DFT results

At the r²SCAN molecular dynamics level, the recoil ejection of Br from the surface of hydroxylated monoclinic HfO2(001), with 7.6 bridging OH per nm², then modified (OH replaced by Br: 3.8 per nm²) (primary knock-on atom Br, 0.87 Å deeper than the outermost atom, 2 Br–Hf bonds to the slab, directed along the normal toward vacuum, 1.06 nm² cell, 0 K) (remark: not checked against measurements) shows an outward kinetic energy of escaped bromine (estimated, 7.933 eV recoil) of 1.98 eV. According to r²SCAN+rVV10, beryllium-doped o-HfO$_{2}$ (Pbcn), dopant content 3.12% of cation sites, compensating oxygen-vacancy content 1.56% of oxygen sites (Hf$_{31}$BeO$_{63}$ SQS supercell, one configuration, matched to the polar phase's (111) plane at +2% biaxial strain, own lowest-energy orientation) has a Q$_{Bader}$(Be), mean of 1.76 e, a Q$_{Bader}$(Hf), mean of 2.73 e and a Q$_{Bader}$(O), mean of -1.37 e. According to r2SCAN meta-GGA, the tin-selenium pair (SnSi–SeSi) in silicon (net magnetization 0 μB (q = +2), 1 μB (q = +1)) (remark: such energies were too low in their lab check) has an E$_{em}$ for electron capture at q = +2 (vertical, if radiative) of 0.46 eV, a vertical photoionisation energy for electron release from charge state +1 of 0.53 eV, a vertical emission energy for radiative capture of a hole by the defect in charge state +1 of 0.25 eV and a vertical valence-band-to-defect transition energy, initial charge +2 of 0.31 eV. According to r²SCAN+rVV10, polar orthorhombic (Pca21) Hf0.5Zr0.5O2 with Y on 12.5% of the cation sites and compensating vacancies on 3.12% of the O sites (clamped to the polar phase's (111) plane at +2% biaxial strain, in its own lowest orientation, one quasi-random Hf14Zr14Y4O62 cell) (remark: the best-oriented polar phase is strongly distorted) has an effective coordination number of O of 3.3 and a mean interatomic distance from O to its bonded neighbors of 2.155 Å.